Calculations on tetragonal ZnAg₄Ca₅ (001) (space group #123) (terminated by Ag over Ca, Ag, Ca, Ag, Ca and Zn and, on the other side, terminated by Ca over Ag, Ca and Zn) with r2SCAN meta-GGA yield a mean surface energy γ of 0.80 J/m² and an average isotropic surface stress (positive = tensile) of 0.2 N/m.
With r2SCAN meta-GGA, we obtain for triclinic Pr₂SiO₄CN₂ (010) (space group #2) (terminated by N over O, from the bulk band edges) (remark: 4f levels left out) an ionization energy of 6.00 eV.